DFT results

AuNbCSn [#156], at 0.5 GPa by PBE (remark: doubtful) -> mean distance between the gold site and the 3 closest atoms 2.105 Å